Computed values

compound; space group; system; experiment; method; remark; result
anti-CdCl2-type Cs2O; R-3m; F substituting for O, under +2% of biaxial strain in the (0001) plane, 25% F; -; LDA; doubtful: it relaxed to a cell whose proportions differ from the given one's by over 8%; "total magnetic moment per cell 0.102 Bohr magnetons; largest atomic spin magnetic moment 0.001 Bohr magnetons"
CdMgO3Zn; Cm; -; -; PBE; -; "mean bond length at the Zn site for 4-fold coordination 2.034 angstrom; mean bond length at the Mg site for 4-fold coordination 1.995 angstrom"
C11b NbSi2; I4/mmm; (001) surface plane, 4.1 Å thick; -; PBE; -; electronic density of states near the Fermi level (within about 0.2 eV) 0.742 states/eV per atom
InGaAl2P3As; Pmm2; -; -; GW (G0W0@PBE); -; calculated energy gap 2.01 eV
TiZrC2; P4/mmm; (110) surface, 11.4 Å film; -; PET-OMAD-S (machine-learned potential); -; surface formation energy 1.69 J m⁻²
wurtzite AlAs; -; -; AlAs (F-43m): formation enthalpy = -27.8 kcal/mol (298 K); PBEsol; -; E_f -0.43 eV/atom
Ga4AlSb5; R3m; (11-20) surface, 8.8 Å film; -; PBEsol+D3; -; electron affinity (EA) 3.86 eV
tetragonal GeO2; -; neutral vacant Ge site (VGe), cell size N_atoms = 24; -; PBEsol; doubtful: the moment doesn't fit the electron count, so bands are partly filled on this k-mesh; "total magnetic moment per cell 3.658 Bohr magnetons; largest atomic spin magnetic moment 0.495 Bohr magnetons"
Hg2STe2Zn; Cm; -; -; r2SCAN; -; "polycrystalline transverse sound velocity 1.579 km/s; Debye temperature from elastic constants 170.4 K"
CdMg2O4Zn; P3m1; (11-20) surface plane, 6.6 Å thick; -; r2SCAN; -; surface formation energy 1.15 J m⁻²
IrO2; -; neutral vacant Ir site (VIr) in a sheet, cell size N_atoms = 36; -; LDA; -; electron work function 6.84 eV
MoS8Ta2Ti; Pmm2; neutral Mo-on-Ta antisite defect (MoTa) (site 2 of 2), cell size N_atoms = 24; -; rev-vdW-DF2; -; electronic density of states near the Fermi level (within about 0.4 eV) 0.590 states/eV per atom
As4Cd3Li4Zn; P-43m; -; -; PBE; -; a-axis length 6.239 angstrom
NiPtSi; P3m1; neutral vacant Si site (VSi) (next to 3 Ni and 4 Pt), supercell size: 24 atoms, reference: pure elements; -; PBE; -; defect formation enthalpy ΔHf 2.37 eV
Bi2GaSbTe6; Cm; -; -; rev-vdW-DF2; -; "a-axis length 20.44 angstrom; b-axis lattice constant 4.291 angstrom; length of lattice vector c 7.495 angstrom; crystal density 7.023 g/cm3; average distance from each atom to its closest neighbor 2.961 angstrom; conventional unit cell angle β 98.42 degrees"
B2FeNi; Amm2; (010) surface plane, 8.4 Å thick; -; CHGNet 0.3.0 (machine-learned potential); -; surface formation energy 1.54 J m⁻²